Crystal	Case	Functional	Remark	Outward dipole moment of the cell at the TS relative to the unreacted surface [e Å]
a-SiO₂ surface with OH coverage of 4.1 nm⁻²	etch step (*O)3Si(OH) + HCOOH(g) → (*O)2Si(OCHO)(OH) + *OH (HCOOH breaking the Si-O back bond), Si site with initial Si-O bond lengths of 1.59, 1.62, 1.64 and 1.65 Å, cleavage of the 1.62 Å bond, 1.45 nm² surface cell	r2SCAN+rVV10	one patch of a glass that a learned potential made; one site of one small amorphous model; the saddle may be that of another motion; the surface is metastable, as it has a lower form	0.20